{"compound": "As3 Be2 Ge2 P1", "space_group": "C2", "method": "AMSET (on r2SCAN's bands)", "μn in the cell [cm² V⁻¹ s⁻¹]": 659.8, "hole mobility μp in the solar cell [cm² V⁻¹ s⁻¹]": 638.6}
{"compound": "Mg8V5O16", "space_group": "P1", "method": "r2SCAN meta-GGA", "theoretical density [g/cc]": 4.00, "decomposition energy ΔEd (compound minus competing phases) [meV per atom]": 43, "E_coh per atom [eV/atom]": 5.65}
{"compound": "Nb5 Te4", "space_group": "I4/m", "method": "r2SCAN meta-GGA", "net spin moment [μB/atom]": 0.00}
{"compound": "Y2OsGa3", "space_group": "P63/mmc", "method": "r2SCAN meta-GGA", "V/N [Å³/atom]": 18.5}